Q: What does PET-OMAD-S (machine-learned potential) give for CsCl-type YRh (uniaxially strained by -1.5% along [001])?
A: The energy relative to the unstrained cell is 0.962 meV/atom and the uniaxial stress, positive in tension is -1.083 GPa.

Q: What does DFT (LDA) give for intermetallic SrAg2Al2 in I4/mmm, #139 (constrained to the SrAg2Sn2 lattice)?
A: The calculated band gap is 0.0 eV.

Task: estimate the GFN1-xTB (tight binding) result for SnSi5C6 in P3m1, #156.
Answer: electron effective mass 0.84 electron masses

Q: What does PBE+D3(BJ) give for hafnium platinum selenide (HfPtSe4) in P2/m, #10 (-2% biaxial strain parallel to (100))?
A: The volume is 22 Å³ per atom.

Q: What does DFT (r2SCAN) give for TiPd2Mg in P4/mmm (remark: doubtful: it includes the strain energy of another functional's geometry)?
A: The formation energy is -0.6 eV per atom.

Task: estimate the hybrid DFT (HSE06) result for tungsten molybdenum silicide (W2MoSi6) in C222, #21 (+1% biaxial strain parallel to (001)).
Answer: calculated band gap 0.3 eV

Q: What does DFT-PBEsol give for ZnGe4S5 in I4/mmm, #139 (P = 4 GPa)?
A: The volume is 17 Å³ per atom.

Q: What does DFT (r2SCAN) give for mercury bromide (HgBr) in I4/mmm, #139 (uniaxially strained by -0.8% along [100])?
A: The electron effective mass is 0.35 electron masses.

Task: estimate the DFT-PBEsol result for palladium platinum silicide (PdPt3Si4) in Amm2, #38 (uniaxially strained by +2% along [010]).
Answer: density of states within about 0.2 eV of the Fermi level 0.139 states/eV per atom, energy relative to the unstrained cell 2.061 meV/atom and uniaxial stress, positive in tension 2.176 GPa

Task: estimate the DFT-PBE result for ordered Ta0.4Nb0.6C in R-3m, #166 (constrained to the Ta2Nb3N5 lattice).
Answer: density of states within about 0.2 eV of the Fermi level 0.355 states/eV per atom

Task: estimate the DFT-PBEsol result for orthorhombic Ni2Si (+3% biaxial strain parallel to (001)).
Answer: longest distance from Si to its first shell of neighbours 2.783 Å and strain normal to the (001) plane -2.521 %

Q: What does DFT-PBEsol give for ordered Hg0.5Cd0.5S in P63mc, #186 (strained +0.75% in shear between [0001] and [11-20])?
A: The mean distance to the nearest neighbour is 2.534 Å, the shortest distance from S to its first shell of neighbours is 2.528 Å and the longest distance from S to its first shell of neighbours is 2.549 Å.

Task: estimate the DFT-PBEsol result for CrTeO6 in P4mm, #99.
Answer: lattice constant a 5.167 Å, lattice constant c 3.861 Å, density 4.441 g/cm³, mean distance to the nearest neighbour 1.765 Å, shortest distance from Cr to its first shell of neighbours 1.566 Å and longest distance from Cr to its first shell of neighbours 1.566 Å

Q: What does revPBE give for Mo (P = 3 GPa)?
A: The calculated band gap is 0.0 eV.
As measured, Mo (Im-3m) at ambient pressure has a band gap of 0 eV (a metal, no gap).

Task: estimate the WC result for yttrium indium oxide (YInO3) in R3c, #161.
Answer: hole mass (harmonic mean over directions) 2.033 m_e

Q: What does DFT-PBEsol give for C38-type MnAlGe (-3% uniaxial deformation along [001], cell otherwise fixed)?
A: The magnetic moment is 0.6 μB per atom.
When unstrained MnAlGe (Cu2Sb type, P4/nmm) is measured, the saturation moment per atom is 0.567 μB (spontaneous moment).

Q: What does DFT-PBE give for intermetallic AuGaAl in F-43m, #216 (constrained to the CuGaAl lattice)?
A: The density of states within about 0.2 eV of the Fermi level is 0.260 states/eV per atom and the mean Fermi velocity is 12.03 10⁵ m/s.

Task: estimate the MEAM (force field) result for intermetallic Mn2FeNi5 in Pmmm, #47 (remark: without LO-TO splitting).
Answer: highest zone-center phonon 306 cm⁻¹

Task: estimate the vdW-DF-cx result for HfTiSi2C4 in P3m1, #156 (+3% biaxial strain parallel to (0001)).
Answer: volume 13 Å³ per atom

Q: What does WC give for LaNiO3 in R-3c?
A: The density of states within about 0.2 eV of the Fermi level is 0.377 states/eV per atom, the spin polarisation near the Fermi level is -34.23 % and the largest spin moment on one atom is 0.348 μB.

Q: What does LAK give for PbB2SnO6 in R-3, #148?
A: The electron effective mass is 0.52 electron masses.

Task: estimate the DFT-PBEsol result for barium zirconium manganese oxide (Ba2ZrMnO6) in P4/mmm, #123.
Answer: magnetic moment 0.3 μB per atom

Task: estimate the DFT-PBE result for intermetallic PdAuAgBi in R-3m, #166.
Answer: volume 20 Å³ per atom

Q: What does DFT-PBE give for intermetallic Be7Dy3Mn2 in R-3m, #166?
A: The formation energy is 0.0 eV per atom.